| crystal | symmetry | theory | density of states at the Fermi level with spin-orbit coupling [per eV per atom] |
|---|---|---|---|
| Sc₄PtZn₂Ga | R-3m | DFT-r2SCAN | 0.50 |